Simulation summary

crystal & symmetry & experiment & functional & result \\
\hline
LuNbO$_{3}$ & P1 & - & r2SCAN meta-GGA & formation energy -3.3 eV/atom \\
RuReO4 & P-421m & - & r2SCAN meta-GGA & volume 11 A^3/atom \\
Li$_{4}$HfF$_{8}$ (0 1 1) surface & Pnma & - & r2SCAN meta-GGA & surface energy per unit area 0.6 J/m² \\
Rh2O3(II)-type Al$_{2}$O$_{3}$ & - & Al2O3 (phase not stated): electronic permittivity = 3.1 & r2SCAN meta-GGA & r2SCAN electronic dielectric constant 3.18 \\